Calculations on host Si-O bond close to the interface of an amorphous SiO2 film on amorphous InGaZnO4 (0.1 Å into the amorphous InGaZnO4 from interface 2, total charge 0, reaction: Si-O + HF → Si-F + H-O) with HSE (remark: one path at one site in one model; may include a change elsewhere in the stack; not checked against measurements) yield an energy of the initial state relative to the neutral site alone and HF in the gas of 0.17 eV, an energy of the transition state relative to the neutral site alone and HF in the gas of 1.59 eV and an energy of the final state relative to the neutral site alone and HF in the gas of 0.45 eV.